Computed values

| Compound | Symmetry | Case | Method | Remark | Result |
|---|---|---|---|---|---|
| pristine Ru(0001) | - | Cl atom (in Cl2Si; bonded to Si) of reacted Si2Cl6 (split into ClSi (on Ru), 3 × Cl (on Ru) and Cl2Si (on Ru)), surface coverage 0.99 nm⁻² | r2SCAN+rVV10 | other products may be lower | chlorine–silicon bond length 2.06 Å; z − z(top heavy atom of the adsorbate-free surface) 3.7 Å |
| solution reaction HF + Si(OH)₃(OSi(OH)₃) → SiF(OH)₃ + Si(OH)₄ (solvent: water) | - | 1 mol dm⁻³ in pure water, undissociated forms, no explicit solvent | PBE0-D3(BJ)/SMD//B3LYP-D4 | checked against only a few measurements; the continuum hydrates HF too weakly | Gibbs free energy change for the reaction at 25 °C -32.7 kJ mol⁻¹ |
| ordered In₀.₁₂₅Al₀.₈₇₅N | Cm | manganese-on-aluminum substitution, ordered alloy, Wyckoff position 4b, coordinated by 4 N at an average distance of 1.90 Å | r2SCAN | - | Mn local moment for q = 0 (PAW sphere) 3.62 μB; Mn local moment for q = -1 (PAW sphere) 4.29 μB |
| gas-phase dissociative electron attachment e⁻ + BH2(SiMe3) → BH2⁻ + SiMe3 | - | - | ωB97M-V//ωB97X-D3(BJ) | not checked against measurements; a ground state's spin is unsure | 0 K thermochemical limit for the reaction 3.53 eV |
| the first intermediate in the aqueous cleavage of the Si-Ge bond of SiH(GeH3)(OH)-GeH3 (a cluster model of SiGe) by OH⁻ | - | 3 further explicit waters, etchant at 1 mol/L, associative path; at this point: adduct | B3LYP-D4/C-PCM | - | Si–Ge_LG distance (LG: leaving group) 2.579 Å |
| wurtzite ZnO | P63mc | Ir on Zn's site | r2SCAN with HSE06 band edges | spin-orbit coupling matters here, and is left out; less sure for a partly filled d or f shell; the host's gap may be too narrow | transition level ε(+1/+2) measured from the VBM 1.75 eV; transition level ε(+1/+2) measured down from the CBM 0.80 eV; transition level ε(0/+1) measured from the VBM 1.99 eV; transition level ε(0/+1) measured down from the CBM 0.55 eV |
| hydroxylated α-Al₂O₃(0001) surface (15.3 bridging OH nm⁻²) | - | reaction O-H* + (O)2MoCl3* → (O)3MoCl2* + HCl (later ligand exchange; following O-H* + MoCl5 → O-MoCl4* + HCl and then O-H* + O-MoCl4* → (O)2MoCl3* + HCl; the grafted Mo is bonded to two O and one OH of the surface), periodic surface cell, 1.37 nm² | r2SCAN+rVV10 | not checked against measurements | energy needed to release the adsorbed product into the gas phase 0.48 eV |
| an adlayer of atomic O on N-terminated ε-TaN(10-11) | - | 1.12 nm² cell | rev-vdW-DF2 | the surface itself rearranges; lies above a mixture of thinner and denser layers in rev-vdW-DF2; may be far too high, as forms that rebuild the surface were set aside | work function of the adsorbate-covered surface at 13.4 per nm² 6.16 eV; mean atoms-in-molecules (Bader) net charge per adsorbate at 13.4 per square nanometre -1.06 e |
| H₂O on the bare (001) surface of anatase TiO₂ | - | coverage 0.78 per nm², reacted: split into OH (on Ti) and H (on O), 1 O-H bond opened | HSE06-D3//r2SCAN+rVV10 | not checked against measurements; the real surface's reconstruction is left out | reactive adsorption energy from the gas (negative if exothermic) -2.19 eV |
| substitutional Ge on the B site (Ge_B) in freestanding monolayer h-BN | - | - | r2SCAN+rVV10 | the conduction band edge is a weakly bound state; such values missed their lab check | transition level ε(0/+1) measured down from the CBM 4.94 eV; transition level ε(−1/0) measured down from the CBM 2.44 eV |
| V_O plus 2 N replacing 2 neighboring O, near the a-Al₂O₃/a-InGaZnO₄ heterointerface | - | distance from interface 1 into the amorphous InGaZnO₄: 2.4 Å | HSE06 | one site in one model; shallow levels aren't counted; a nearby site is lower; a lower state of another sort isn't counted; the defect moves or rebonds away from this site; includes a wider rearrangement of the stack | thermodynamically stable charge state with EF at the valence band maximum of amorphous InGaZnO₄ 4 e; stable charge state with the Fermi level at the conduction band minimum of a-InGaZnO₄ 0.00 e |
| BaPt₂Ga₂ | P2₁/c | r²SCAN geometry, b < c < a setting | HSE06 + Boltzmann transport with a constant mean free path | not checked against measurements | transverse ordinary magnetoresistance Δρ/ρ0 (three-axis mean, B × mean free path = 100 T·nm) 2.9 %; transverse ordinary magnetoresistance Δρ/ρ0 (three-axis mean, B × mean free path = 1000 T·nm) 75 %; longitudinal Lorentz-force magnetoresistance Δρ/ρ0 (three-axis mean, B × mean free path = 100 T nm) 1.4 %; longitudinal Lorentz-force magnetoresistance Δρ/ρ0 (three-axis mean, B × mean free path = 1000 T nm) 25 % |